Crystal; System; Method; Remark; Result
gas-phase formation of Mo(PH₂)F₅ and HF from MoF₆ and PH₃ by protonolysis; -; r2SCAN-D4//ωB97X-D3(BJ); the same calculation in ωB97M-V missed its lab check on activation energies; activation enthalpy ΔH‡ at 298 K for the singlet pathway from isolated reactants 120.7 kJ/mol
the gas-phase addition Mo((CH3)3CN)2Cl2 + N2H4 → Mo((CH3)3CNH)((CH3)3CN)(NH2NH)Cl2; -; PW6B95-D3(BJ)//ωB97X-D3(BJ) (ωB97X-V for some structures); not checked against measurements; activation enthalpy ΔH‡ at 298 K for the singlet pathway from isolated reactants 55.2 kJ/mol
abstraction SiH₃N(CH₃)₂(g) + CF₃(g) → SiH₂N(CH₃)₂(g) + CHF₃(g); -; PW6B95-D3(BJ)//ωB97X-D3(BJ); the same calculation in ωB97M-V missed its lab check on activation energies; Δ‡H at 298 K (doublet PES, referenced to separated reactants) 4.3 kJ/mol
the gas-phase protolysis SnCl4 + CH3C(O)OH → Sn(CH3C(O)O)Cl3 + HCl; -; r2SCAN-D4//ωB97X-D3(BJ); the same calculation in ωB97M-V missed its lab check on activation energies; activation enthalpy ΔH‡ at 298 K for the singlet pathway from isolated reactants 30.8 kJ/mol
the gas-phase ligand exchange AlF3 + SiCl(CH3)3 → AlClF2 + SiF(CH3)3; -; ωB97M-V//ωB97X-D3(BJ); "not checked against measurements; the saddle lies below the separated products"; activation enthalpy ΔH‡ at 298 K for the singlet pathway from isolated reactants -27.5 kJ/mol
protolytic cleavage of a ligand from RuCl₄ by CH₃CH(CH₃)OH yielding Ru(CH₃CH(CH₃)O)Cl₃ and HCl in the gas phase; -; PW6B95-D3(BJ)//ωB97X-D3(BJ); "the same calculation in ωB97M-V missed its lab check on activation energies; the saddle lies below the separated products; a ground state's spin is unsure"; activation enthalpy ΔH‡ at 298 K for the singlet pathway from isolated reactants 6.5 kJ/mol
gas-phase formation of Pt(NH₂)₄F₂ and HF from Pt(NH₂)₃F₃ and NH₃ by protonolysis; -; PW6B95-D3(BJ)//ωB97X-D3(BJ); "the same calculation in ωB97M-V missed its lab check on activation energies; spin-contaminated; part of the path wasn't followed, so the barrier may be higher"; activation enthalpy ΔH‡ at 298 K for the singlet pathway from isolated reactants 55.7 kJ/mol
gas-phase protolysis ScCp2Cl + HCOOH → Sc(HCOO)Cp2 + HCl; -; ωB97M-V//ωB97X-D3(BJ); this method missed its lab check on activation energies; activation enthalpy ΔH‡ at 298 K for the singlet pathway from isolated reactants -29.0 kJ/mol
the gas-phase protolysis Al(CH3)2Cl + HN(CH3)2 → Al(N(CH3)2)(CH3)Cl + CH4; -; PBE0-D3(BJ)//ωB97X-D3(BJ); the same calculation in ωB97M-V missed its lab check on activation energies; activation enthalpy ΔH‡ at 298 K for the singlet pathway from isolated reactants -4.4 kJ/mol
gas-phase oxidative addition Mo(EtCp)2 + CH3OH → MoH(CH3O)(EtCp)2; -; ωB97M-V//ωB97X-D3(BJ); this method missed its lab check on activation energies; activation enthalpy at 298 K relative to the separated reactants on the triplet surface 134.6 kJ/mol
gas-phase formation of AlH₂Cl and CH₄ from AlH(CH₃)Cl and H₂ by protonolysis; -; PW6B95-D3(BJ)//ωB97X-D3(BJ); the same calculation in ωB97M-V missed its lab check on activation energies; activation enthalpy ΔH‡ at 298 K for the singlet pathway from isolated reactants 120.2 kJ/mol
gas-phase formation of Ga(OH)₃ and C₂H₆ from Ga(C₂H₅)(OH)₂ and H₂O by protonolysis; -; r2SCAN-D4//ωB97X-D3(BJ); the same calculation in ωB97M-V missed its lab check on activation energies; activation enthalpy ΔH‡ at 298 K for the singlet pathway from isolated reactants 50.3 kJ/mol
abstraction reaction GeH₄ + O → GeH₃ + OH in the gas phase; -; r2SCAN-D4//ωB97X-D3(BJ); the same calculation in ωB97M-V missed its lab check on activation energies; activation enthalpy at 298 K relative to the separated reactants on the triplet surface -22.7 kJ/mol
gas-phase protolysis Ti(N(CH3)2)2Cl2 + HCl → Ti(N(CH3)2)Cl3 + HN(CH3)2; -; PW6B95-D3(BJ)//ωB97X-D3(BJ); the same calculation in ωB97M-V missed its lab check on activation energies; activation enthalpy ΔH‡ at 298 K for the singlet pathway from isolated reactants -10.2 kJ/mol
reaction of SiH₂I₂ with Si₂Cl₆ to form SiHI₂SiCl₃ and SiHCl₃ in the gas phase; -; r2SCAN-D4//ωB97X-D3(BJ); not checked against measurements; activation enthalpy ΔH‡ at 298 K for the singlet pathway from isolated reactants 257.5 kJ/mol
gas-phase formation of TaBrI₄ and HI from TaI₅ and HBr by protonolysis; -; ωB97M-V//ωB97X-D3(BJ); this method missed its lab check on activation energies; activation enthalpy ΔH‡ at 298 K for the singlet pathway from isolated reactants 14.8 kJ/mol
metathesis reaction AlH₂(CH₃) + SiH₄ → AlH₃ + SiH₃CH₃ in the gas phase; -; PW6B95-D3(BJ)//ωB97X-D3(BJ); not checked against measurements; activation enthalpy ΔH‡ at 298 K for the singlet pathway from isolated reactants 80.6 kJ/mol
the gas-phase oxidative addition RhH(CO)3 + HF → RhH2F(CO)3; -; PW6B95-D3(BJ)//ωB97X-D3(BJ); the same calculation in ωB97M-V missed its lab check on activation energies; activation enthalpy ΔH‡ at 298 K for the singlet pathway from isolated reactants 143.4 kJ/mol
gas-phase formation of WO(CH₃O)₃Cl and HCl from WO(CH₃O)₂Cl₂ and CH₃OH by protonolysis; -; PBE0-D3(BJ)//ωB97X-D3(BJ); "the same calculation in ωB97M-V missed its lab check on activation energies; the saddle lies below the separated products"; activation enthalpy ΔH‡ at 298 K for the singlet pathway from isolated reactants -10.8 kJ/mol
abstraction Nb(CH₃O)₅(g) + CH₃(g) → Nb(CH₃O)₄(HCHO)(g) + CH₄(g); -; ωB97M-V//ωB97X-D3(BJ); this method missed its lab check on activation energies; Δ‡H at 298 K (doublet PES, referenced to separated reactants) 38.4 kJ/mol
the gas-phase oxidative addition NbHCp2 + NH3 → NbH2(NH2)Cp2; -; PW6B95-D3(BJ)//ωB97X-D3(BJ); the same calculation in ωB97M-V missed its lab check on activation energies; activation enthalpy ΔH‡ at 298 K for the singlet pathway from isolated reactants 43.8 kJ/mol
gas-phase formation of TaBr₃F₂ and HBr from TaBr₄F and HF by protonolysis; -; r2SCAN-D4//ωB97X-D3(BJ); the same calculation in ωB97M-V missed its lab check on activation energies; activation enthalpy ΔH‡ at 298 K for the singlet pathway from isolated reactants -19.6 kJ/mol
the gas-phase reaction Al(CH3CH(CH3)O)(CH3)2 + Si(NH2)(OSiH3)3 → Al(CH3CH(CH3)O)(CH3)(NH2) + Si(CH3)(OSiH3)3; "second reactant: a molecular model of an amino group on oxide; surface modeled: silicon oxynitride"; PW6B95-D3(BJ)//ωB97X-D3(BJ); not checked against measurements; activation enthalpy ΔH‡ at 298 K for the singlet pathway from isolated reactants 7.6 kJ/mol
the gas-phase abstraction Ga(C2H5)3 + CF3 → Ga(CH3CH)(C2H5)2 + CHF3; -; PW6B95-D3(BJ)//ωB97X-D3(BJ); the same calculation in ωB97M-V missed its lab check on activation energies; Δ‡H at 298 K (doublet PES, referenced to separated reactants) 13.8 kJ/mol
metathesis reaction TaH₃(CH₃O)₂ + SiH₄ → TaH₄(CH₃O) + SiH₃OCH₃ in the gas phase; -; ωB97M-V//ωB97X-D3(BJ); "not checked against measurements; the saddle lies below the separated products"; activation enthalpy ΔH‡ at 298 K for the singlet pathway from isolated reactants 50.4 kJ/mol
gas-phase formation of W(OOH)Cl₄ and HCl from WCl₅ and H₂O₂ by protonolysis; -; r2SCAN-D4//ωB97X-D3(BJ); "the same calculation in ωB97M-V missed its lab check on activation energies; strong spin-orbit coupling is left out"; Δ‡H at 298 K (doublet PES, referenced to separated reactants) -13.1 kJ/mol
gas-phase formation of Pt(CH₃)Br(CO)₂ and CH₄ from Pt(CH₃)₂(CO)₂ and HBr by protonolysis; -; PW6B95-D3(BJ)//ωB97X-D3(BJ); the same calculation in ωB97M-V missed its lab check on activation energies; activation enthalpy ΔH‡ at 298 K for the singlet pathway from isolated reactants 65.1 kJ/mol
the gas-phase ligand exchange CrO2Cl2 + SiH2I2 → CrO2ClI + SiH2ClI; -; PW6B95-D3(BJ)//ωB97X-D3(BJ); not checked against measurements; activation enthalpy ΔH‡ at 298 K for the singlet pathway from isolated reactants 87.8 kJ/mol
the gas-phase protolysis NbF5 + CH3C(O)OH → Nb(CH3C(O)O)F4 + HF; -; r2SCAN-D4//ωB97X-D3(BJ); "the same calculation in ωB97M-V missed its lab check on activation energies; the saddle lies below the separated products"; activation enthalpy ΔH‡ at 298 K for the singlet pathway from isolated reactants -15.8 kJ/mol
the gas-phase oxidative addition Rh(C2H4)2(acac) + CH4 → RhH(C2H4)2(acac)(CH3); acac: acetylacetonate; PW6B95-D3(BJ)//ωB97X-D3(BJ); the same calculation in ωB97M-V missed its lab check on activation energies; activation enthalpy ΔH‡ at 298 K for the singlet pathway from isolated reactants 168.5 kJ/mol
reaction of CrO₂Cl₂ with Si₂Cl₆ to form CrO₂(SiCl₃)Cl and SiCl₄ in the gas phase; -; r2SCAN-D4//ωB97X-D3(BJ); not checked against measurements; activation enthalpy ΔH‡ at 298 K for the singlet pathway from isolated reactants 213.0 kJ/mol
metathesis reaction CrO₂Cl₂ + SiH(CH₃)₃ → CrH(O)₂Cl + SiCl(CH₃)₃ in the gas phase; -; r2SCAN-D4//ωB97X-D3(BJ); not checked against measurements; activation enthalpy ΔH‡ at 298 K for the singlet pathway from isolated reactants 70.7 kJ/mol